First-principles data

Calculations on AgC2N3 in Pnma (-3% uniaxial strain along [001], other dimensions held) with r²SCAN yield a computed smallest direct gap of 4.069 eV.